According to r2SCAN, MoSi2 on CdZnTe2(110) has an interface energy of 1.89 J/m².
According to r2SCAN, the Ti₂AlC/BeTe(110) contact has an interface energy of 0.09 J/m².
At the r2SCAN level, NbGa3 on Si(111) shows an interface energy of 1.12 J/m².
At the r2SCAN level, the NiSi₂/CdS(101̄0) contact shows an interface energy of 0.97 J/m².
According to r2SCAN, the TiNi/AlN(0001) contact has an interface energy of 1.95 J/m².
According to r2SCAN, the VPd₂/CdTe(001) contact has an interface energy of 0.59 J/m².
At the r2SCAN level, the RuAl/GaN(0001) contact shows an interface energy of 1.75 J/m².
According to r2SCAN, TiIr3 on ZnO(0001) has an interface energy of 0.09 J/m².
At the r2SCAN level, the LaCu₂/Ga₂AsSb(110) contact shows an interface energy of -1.23 J/m².
At the r2SCAN level, the TaPt₃/InAs(100) contact shows an interface energy of 1.15 J/m².
At the r2SCAN level, the NiSi/O-terminated diamond(100) contact shows an interface energy of -1.63 J/m².
At the r2SCAN level, MoSi2 on N-terminated diamond(001) shows an interface energy of 4.32 J/m².
According to r2SCAN, the Mg/AlGaSb₂(110) contact has an interface energy of 0.08 J/m².
At the r2SCAN level, V3Si on Si(001), with segregated Sn shows an interface energy of 1.20 J/m².
According to r2SCAN, the Na/ZnTe(110) contact has an interface energy of -2.95 J/m².
According to r2SCAN, the Ru₂Si/Si(110) contact, with interfacial Zn has an interface energy of -0.17 J/m².
At the r2SCAN level, the Nb₃Pt/Si(111) contact shows an interface energy of 0.13 J/m².
At the r2SCAN level, the Au₂Bi/AlGaN₂(0001̄) contact shows an interface energy of 1.45 J/m².
According to r2SCAN, the PtGe₂/H-terminated diamond(100) contact has an interface energy of 1.56 J/m².
At the r2SCAN level, the Cu/SiGe(110) contact shows an interface energy of 0.90 J/m².
According to r2SCAN, the ScNi₂/AlGaSb₂(110) contact has an interface energy of 0.30 J/m².
According to r2SCAN, the ZrPd₃/GaAs(100) contact has an interface energy of 1.11 J/m².
At the r2SCAN level, the TiS/diamond(111) contact shows an interface energy of 3.17 J/m².
At the r2SCAN level, the CoSi/AlGaAs₂(001) contact shows an interface energy of 1.88 J/m².
At the r2SCAN level, the Re/Ge(111) contact shows an interface energy of 1.30 J/m².
According to r2SCAN, HfGa3 on ZnO(0001) has an interface energy of -2.16 J/m².
According to r2SCAN, the Ni₃Sn₄/InGaP₂(110) contact has an interface energy of 0.78 J/m².
According to r2SCAN, the HfMo₂/GaP(100) contact has an interface energy of 0.21 J/m².
According to r2SCAN, the Sr/6H-SiC(0001) contact has an interface energy of 1.34 J/m².
At the r2SCAN level, the PdCoO₂/InP(110) contact shows an interface energy of -1.72 J/m².
At the r2SCAN level, the YGa/GaN(0001̄) contact shows an interface energy of 0.72 J/m².
According to r2SCAN, Hf2Au on ZnSe(110) has an interface energy of 0.47 J/m².